crystal, symmetry, method, result
brannerite-type V2MnO6, -, r2SCAN+U, "O a-axis RMS displacement at 298 K 0.091 Å; root mean square displacement (RMSD) of O along the crystallographic b axis at 298 K 0.089 Å; u_rms,∥c(O, 298 K) 0.092 Å"
PtMgCa2O6, P21/c, r2SCAN, "Pt a-axis RMS displacement at 298 K 0.055 Å; root mean square displacement (RMSD) of Pt along the crystallographic b axis at 298 K 0.055 Å; u_rms,∥c(Pt, 298 K) 0.054 Å; O a-axis RMS displacement at 298 K 0.083 Å; root mean square displacement (RMSD) of O along the crystallographic b axis at 298 K 0.083 Å; u_rms,∥c(O, 298 K) 0.083 Å"
U3LiO8, Amm2, r2SCAN+U, "Li a-axis RMS displacement at 298 K 0.106 Å; root mean square displacement (RMSD) of Li along the crystallographic b axis at 298 K 0.106 Å; u_rms,∥c(Li, 298 K) 0.122 Å; U a-axis RMS displacement at 298 K 0.054 Å; root mean square displacement (RMSD) of U along the crystallographic b axis at 298 K 0.062 Å; u_rms,∥c(U, 298 K) 0.062 Å"
VSn2BaF8, P-1, r2SCAN+U, "Ba a-axis RMS displacement at 298 K 0.152 Å; root mean square displacement (RMSD) of Ba along the crystallographic b axis at 298 K 0.117 Å; u_rms,∥c(Ba, 298 K) 0.103 Å; Sn a-axis RMS displacement at 298 K 0.115 Å; root mean square displacement (RMSD) of Sn along the crystallographic b axis at 298 K 0.111 Å; u_rms,∥c(Sn, 298 K) 0.111 Å"
PdAg2F5, C2/c, r2SCAN, "F a-axis RMS displacement at 298 K 0.158 Å; root mean square displacement (RMSD) of F along the crystallographic b axis at 298 K 0.143 Å; u_rms,∥c(F, 298 K) 0.153 Å"
BiSr3O3Cl3, Pnma, r2SCAN, "Sr a-axis RMS displacement at 298 K 0.109 Å; root mean square displacement (RMSD) of Sr along the crystallographic b axis at 298 K 0.110 Å; u_rms,∥c(Sr, 298 K) 0.123 Å; Bi a-axis RMS displacement at 298 K 0.101 Å; root mean square displacement (RMSD) of Bi along the crystallographic b axis at 298 K 0.103 Å; u_rms,∥c(Bi, 298 K) 0.100 Å"
AlInMgTe4, I-4, r2SCAN+rVV10, "u_rms,∥c(Te, 298 K) 0.123 Å; rms displacement of Te perpendicular to c at 298 K 0.121 Å"
AuRbTe, Pmma, r2SCAN+rVV10, "Rb a-axis RMS displacement at 298 K 0.168 Å; root mean square displacement (RMSD) of Rb along the crystallographic b axis at 298 K 0.158 Å; u_rms,∥c(Rb, 298 K) 0.184 Å; Au a-axis RMS displacement at 298 K 0.127 Å; root mean square displacement (RMSD) of Au along the crystallographic b axis at 298 K 0.170 Å; u_rms,∥c(Au, 298 K) 0.147 Å"
Na2Ca(SO4)2, C2/c, r2SCAN, "S a-axis RMS displacement at 298 K 0.095 Å; root mean square displacement (RMSD) of S along the crystallographic b axis at 298 K 0.086 Å; u_rms,∥c(S, 298 K) 0.095 Å; O a-axis RMS displacement at 298 K 0.128 Å; root mean square displacement (RMSD) of O along the crystallographic b axis at 298 K 0.116 Å; u_rms,∥c(O, 298 K) 0.129 Å"
ZnErCsSe3, Cmcm, r2SCAN+rVV10, "Zn a-axis RMS displacement at 298 K 0.113 Å; root mean square displacement (RMSD) of Zn along the crystallographic b axis at 298 K 0.130 Å; u_rms,∥c(Zn, 298 K) 0.099 Å; Se a-axis RMS displacement at 298 K 0.100 Å; root mean square displacement (RMSD) of Se along the crystallographic b axis at 298 K 0.110 Å; u_rms,∥c(Se, 298 K) 0.099 Å"
LiGaBr3, P21/m, r2SCAN+rVV10, "Li a-axis RMS displacement at 298 K 0.215 Å; root mean square displacement (RMSD) of Li along the crystallographic b axis at 298 K 0.216 Å; u_rms,∥c(Li, 298 K) 0.218 Å; Ga a-axis RMS displacement at 298 K 0.139 Å; root mean square displacement (RMSD) of Ga along the crystallographic b axis at 298 K 0.137 Å; u_rms,∥c(Ga, 298 K) 0.127 Å"
Ba2SrCaSe4, P2/m, r2SCAN+rVV10, "Ca a-axis RMS displacement at 298 K 0.108 Å; root mean square displacement (RMSD) of Ca along the crystallographic b axis at 298 K 0.109 Å; u_rms,∥c(Ca, 298 K) 0.104 Å; Se a-axis RMS displacement at 298 K 0.101 Å; root mean square displacement (RMSD) of Se along the crystallographic b axis at 298 K 0.100 Å; u_rms,∥c(Se, 298 K) 0.101 Å"
Fe4NiZnO8, R3m, r2SCAN+U, "u_rms,∥c(O, 298 K) 0.071 Å; rms displacement of O perpendicular to c at 298 K 0.071 Å"
BaZnSnF6, P3, r2SCAN, "u_rms,∥c(F, 298 K) 0.143 Å; rms displacement of F perpendicular to c at 298 K 0.150 Å"
AlMnLa3Se7, P63, r2SCAN+rVV10, "u_rms,∥c(Se, 298 K) 0.100 Å; rms displacement of Se perpendicular to c at 298 K 0.096 Å"
Rb2PO3F, Pnma, r2SCAN, "O a-axis RMS displacement at 298 K 0.203 Å; root mean square displacement (RMSD) of O along the crystallographic b axis at 298 K 0.161 Å; u_rms,∥c(O, 298 K) 0.158 Å; F a-axis RMS displacement at 298 K 0.115 Å; root mean square displacement (RMSD) of F along the crystallographic b axis at 298 K 0.282 Å; u_rms,∥c(F, 298 K) 0.189 Å"